With r2SCAN molecular dynamics, we obtain for the recoil ejection of SiI from the surface of Si(100)-(2×1), with one H on each dimer atom, then modified (H replaced by I: 1.7 per nm²) (kick along the outward normal to the group SiI as a whole, which has 3 Si-Si bonds to the surface and whose Si lies 2.28 Å below the highest atom, 1.18 nm² cell at 0 K, one trajectory after a recoil of 31.24 eV, the departing fragment being the kicked atoms with any ligands that hung on them, less any that have broken away) a force pulling the departing fragment back at t = 8.52 fs of 3.33 eV/Å, a force pulling the departing fragment back at t = 17.23 fs of 4.50 eV/Å, a force pulling the departing fragment back at t = 26.05 fs of 3.39 eV/Å, a force pulling the departing fragment back at t = 34.98 fs of 2.35 eV/Å, a force pulling the departing fragment back at t = 44.05 fs of 1.90 eV/Å and a force pulling the departing fragment back at t = 53.26 fs of 1.74 eV/Å.
With r2SCAN molecular dynamics, we obtain for the recoil ejection of Cl from the surface of rearranged form of amorphous SiO2 with OH, then modified (added HCl: 2.8 per nm²) (kick along the outward normal to the Cl atom, which has no covalent bonds to the surface and lies 0.25 Å below the highest atom, 1.45 nm² cell at 0 K, one trajectory after a recoil of 1.915 eV, the departing fragment being the kicked atoms with any ligands that hung on them, less any that have broken away) (remark: may be off, as the trajectory didn't conserve energy well; a learned potential made the glass) a force pulling the departing fragment back at t = 16.3 fs of 0.81 eV/Å, a force pulling the departing fragment back at t = 34.3 fs of 0.87 eV/Å, a force pulling the departing fragment back at t = 55.3 fs of 1.13 eV/Å, a force pulling the departing fragment back at t = 88.3 fs of -1.22 eV/Å, a force pulling the departing fragment back at t = 119.8 fs of 0.59 eV/Å and a force pulling the departing fragment back at t = 149.8 fs of 0.71 eV/Å.
With r2SCAN molecular dynamics, we obtain for the recoil ejection of HfF from the surface of reconstructed bare m-HfO2 (001), with O swapped for 2 F at 5.7 nm⁻² (single trajectory, 12.41 eV kick to the whole HfF group along the outward normal (3 Hf-O and 3 Hf-F surface bonds, Hf 1.69 Å below the topmost atom), 1.06 nm² cell at 0 K, fragment taken as the kicked atoms with the ligands they carried, less any lost on the way) (remark: may be off, as the trajectory didn't conserve energy well) a force pulling the departing fragment back at t = 183.32 fs of 0.85 eV/Å, a force pulling the departing fragment back at t = 240.32 fs of 0.67 eV/Å and a force pulling the departing fragment back at t = 306.18 fs of 0.95 eV/Å.
With r2SCAN molecular dynamics, we obtain for the recoil ejection of InBr from the surface of non-crystalline InGaZnO4 with OH, rearranged, then with 6.9 bromine per nm² replacing OH (single trajectory, 8.896 eV kick to the whole InBr group along the outward normal (3 In-O and 2 In-Br surface bonds, In 1.83 Å below the topmost atom), 1.16 nm² cell at 0 K, fragment taken as the kicked atoms with the ligands they carried, less any lost on the way) (remark: a learned potential made the glass) a force pulling the departing fragment back at t = 197.04 fs of 0.48 eV/Å, a force pulling the departing fragment back at t = 248.04 fs of 0.49 eV/Å, a force pulling the departing fragment back at t = 305.03 fs of 0.58 eV/Å, a force pulling the departing fragment back at t = 374.03 fs of -0.61 eV/Å and a force pulling the departing fragment back at t = 437.03 fs of 0.54 eV/Å.